Calculated properties

Crystal  Space group  Method  Remark  Formation energy from the elements [eV atom⁻¹]  experiment
SnGe$_3$Si$_2$N$_8$  Pm  LDA  doubtful: it includes the strain energy of another functional's geometry  -0.60  -
In$_2$GaP$_2$Sb  P3m1  PBE  -  -0.13  -
InAl$_4$BN$_6$  Cm  PBEsol  -  -1.04  -
boron nitride  P$\bar{6}$m2  LDA  -  -1.55  BN (hexagonal, P63/mmc): formation enthalpy -252.5 kJ/mol (298 K)